Computed values

* hydrogen-passivated Ge(100)-2×1 surface with a single H on every dimer atom, O atom (in HO3Ru; bonded to H and Ru, and to Ge of the surface) of reacted RuO4 (split into GeHO3Ru (with GeH from the slab, on Ge) and O (on Ge)), adsorbate coverage of 0.78 per nm²: r2SCAN ΔSCF on r2SCAN+rVV10 geometries (remark: not checked against measurements; other products may be lower) O 1s BE shift, initial-state part (reference: O bonded to Ru in gas-phase RuO4) -1.77 eV